Computed values

Task: estimate the r2SCAN+rVV10 result for a freestanding (010)-oriented antipolar Pbca HfO2 thin film with a thickness of 6 cation layers (indexed on a 10.0 × 5.2 × 5.0 Å cell, bare) (remark: the same calculation in HSE06 missed its lab check; the k-mesh can miss a band edge).
Answer: IP (bulk VBM, average of both sides) 9.29 eV

Task: estimate the r2SCAN+rVV10 result for a free-standing Hf0.5Zr0.5O2 slab (parent phase: polar orthorhombic Pca21, orientation: (111), cation layers: 5) (polar axis c, Hf and Zr in alternate planes, with 4 H2O taken up on each face per 45 Å² cell) (remark: the same calculation in HSE06 missed its lab check; some molecules are loosely bound and turn easily; sensitive to the arrangement of H; the k-mesh can miss a band edge).
Answer: ionization energy from the bulk VBM at the positive polar surface 5.15 eV and ionization energy from the bulk VBM at the negative polar surface 6.60 eV

Task: estimate the one-shot HSE06 on r2SCAN+rVV10 orbitals and geometries result for an unsupported w-AlN(10-10) film (P6_3mc, 6 cation layers) (at -2% biaxial strain, bare) (remark: not checked against measurements; the k-mesh can miss a band edge).
Answer: average ionization potential of the two surfaces 6.56 eV, electron affinity referenced to the mean vacuum level of the two surfaces 2.55 eV and calculated VBM–CBM gap (counting any surface states) 4.01 eV

Q: What does HSE06 on r2SCAN+rVV10 geometries give for a free-standing (112) film of 7 cation layers cut from tetragonal (P42/nmc) ZrO2 (indexed on a 3.6 × 3.6 × 5.2 Å cell, bare) (remark: not checked against measurements; the k-mesh can miss a band edge)?
A: The average ionization potential of the two surfaces is 6.97 eV, the electron affinity referenced to the mean vacuum level of the two surfaces is 2.18 eV and the calculated VBM–CBM gap (counting any surface states) is 4.79 eV.

Task: estimate the one-shot HSE06 on r2SCAN+rVV10 orbitals and geometries result for a free-standing (112) film of 6 cation layers cut from anatase (I41/amd) TiO2 (with 2 H2O taken up on each face per 29 Å² cell) (remark: not checked against measurements; sensitive to the arrangement of H; the k-mesh can miss a band edge).
Answer: average ionization potential of the two surfaces 7.30 eV

Task: estimate the one-shot HSE06 on r2SCAN+rVV10 orbitals and geometries result for a free-standing (010) film of 7 cation layers cut from β (C2/m) Ga2O3 (indexed on a 12.2 × 3.0 × 5.8 Å cell, bare) (remark: not checked against measurements; it may have no barrier to the lower form; only metastable; the k-mesh can miss a band edge).
Answer: surface ionization potential on the side where the vacuum level lies higher 7.45 eV, IE (lower-E_vac face) 7.25 eV, higher-vacuum-level-side electron affinity 4.51 eV, lower-vacuum-level-side electron affinity 4.32 eV and calculated VBM–CBM gap (counting any surface states) 2.94 eV